Q: What does PBEsol on HSE06 geometries give for the complex formed by Mg incorporated on the Hf sublattice and the H interstitial (Mg_Hf–H_i) in hafnium dioxide [Pca2_1] (charge 0, spin 1/2, about C1 symmetry, nucleus: Hf with 7 O at 2.02 to 2.24 Å, 2.24 Å from the atom with the most spin) (remark: this charge is never the stable one; the electron may be partly the host's own; the isotropic part lacks core polarization)?
A: The isotropic hyperfine coupling constant of ¹⁷⁷Hf is -12.4 MHz and the ¹⁷⁷Hf anisotropic hyperfine parameter b (A∥ = a + 2b) is 0.05 MHz.

Task: estimate the r²SCAN on HSE06 geometries result for Mn incorporated on the Hf sublattice (Mn_Hf) in hafnium orthosilicate [I4_1/amd] (charge -1, spin 2, about C2v symmetry, nucleus: Hf with 8 O at 2.01 to 2.28 Å, 3.64 Å from the atom with the most spin, mean of 2 alike) (remark: hardly checked against measurements for such a metal; the isotropic part lacks core polarization).
Answer: isotropic hyperfine coupling constant of ¹⁷⁷Hf 0.56 MHz and ¹⁷⁷Hf anisotropic hyperfine parameter b (A∥ = a + 2b) 0.12 MHz

Task: estimate the DD-PBE0 on HSE06 geometries result for the complex formed by F incorporated on the O sublattice and W incorporated on the Hf sublattice (F_O–W_Hf) in ordered Hf0.5Zr0.5O2 [Pc] (polar orthorhombic phase, Hf and Zr in alternate (001) planes, charge +1, spin 1, on the O site with 2 Hf and 1 Zr at a mean 2.11 Å, about C1 symmetry, nucleus: Hf with 7 O at 2.05 to 2.26 Å, 3.48 Å from the atom with the most spin) (remark: hardly checked against measurements for such a metal; the isotropic part lacks core polarization).
Answer: isotropic hyperfine coupling constant of ¹⁷⁷Hf 6.93 MHz and ¹⁷⁷Hf anisotropic hyperfine parameter b (A∥ = a + 2b) 0.35 MHz

Task: estimate the DD-PBE0 on HSE06 geometries result for the complex formed by Hf incorporated on the Ga sublattice and Mg incorporated on the Ga sublattice (Hf_Ga–Mg_Ga) in monoclinic gallia (charge +1, spin 1/2, on the Ga site with 6 O at a mean 2.00 Å and the Ga site with 6 O at a mean 2.00 Å, about C1 symmetry, nucleus: Hf with 6 O at 1.97 to 2.18 Å, part of the defect, 4.8 Å from the atom with the most spin) (remark: the isotropic part lacks core polarization).
Answer: isotropic hyperfine coupling constant of ¹⁷⁷Hf -0.07 MHz and ¹⁷⁷Hf anisotropic hyperfine parameter b (A∥ = a + 2b) 0.02 MHz